Calculated properties

crystal & symmetry & case & experiment & method & remark & result \\
\hline
orthorhombic KBiHf$_{2}$O$_{6}$ & Pmm2 & pressure: 2.5 GPa & - & DFT-PBEsol & - & longest K–X distance (X = first-shell neighbor) 3.528 Å; (V − V$_{0}$)/V$_{0}$ -1.617 % \\
rhombohedral BaHgF$_{4}$ & R-3m & - & - & DFT-PBEsol & without LO-TO splitting & top zone-centre optical mode 319 cm⁻¹ \\
NbWReS$_{6}$ & - & 2D sheet & - & DFT-r2SCAN & - & electron affinity χ 4.54 eV \\
orthorhombic Cs$_{5}$LiS$_{6}$ & Amm2 & - & - & HSE06@PBE & - & calculated band gap E$_{g}$ 2.50 eV \\
tetragonal TiO$_{2}$ & P4$_{2}$/nmc & with the lattice vectors of HfO$_{2}$ & TiO2 (TiO2(B)): band gap = 3.0 eV (n-type) & GW (G₀W₀@PBE) & - & calculated band gap E$_{g}$ 2.94 eV \\
CoNi2Cu2 & R3m & +0.75% biaxial strain in the (0001) plane & - & DFT-PBEsol & - & volume 10.8 Å³/atom \\
tetragonal Co$_{2}$PdSi$_{6}$ & I4/mmm & - & - & SevenNet-0 (machine-learned potential) & - & frequency of the lowest Γ-point optical mode (negative values denote imaginary frequencies) 55.99 cm⁻¹ \\
tapiolite-(Mn) (MnTa$_{2}$O$_{6}$) & - & with the lattice vectors of MgTa$_{2}$O$_{6}$ & - & DFT-PBEsol & - & largest atomic spin magnetic moment 3.913 μ_B \\
cubic GeS & F-43m & - & - & rVV10 & - & electronic DOS in a window of about ±0.4 eV centered on the Fermi energy 0.189 states/eV per atom; energy relative to the rock-salt phase 268.0 meV per atom \\
Cd2AlNbS6 & R3, #146 & - & - & DFT-PBE & - & ΔH$_{f}$ -0.75 eV/atom \\
CuAu-I-type Ga$_{2}$AsSb & - & - & - & PET-OMat-S (machine-learned potential) & - & volume 26.9 Å³/atom \\
orthorhombic SrZnO$_{2}$ & Pnma & - & - & DFT-PBEsol & doubtful: this method may have relaxed the cell to another structure than the given one & ΔH$_{f}$ -2.39 eV/atom \\